First-principles data

A complex of Ca at the Al position and Zr at the Al position in 2H-aluminium nitride (charge 0) was studied in r²SCAN, where its q_Bader(Al) for one atom 4.0 Å from the defect center equals 2.39 e, its q_Bader(Al) for one atom 4.2 Å from the defect center equals 2.40 e, its q_Bader(N) for one atom 4.2 Å from the defect center equals -2.39 e, its mean Bader charge on 2 Al atoms at 4.5 Å from the defect centre equals 2.40 e, its mean Bader charge on 2 Al atoms at 4.6 Å from the defect centre equals 2.40 e and its q_Bader(Al) for one atom 6.2 Å from the defect center equals 2.39 e.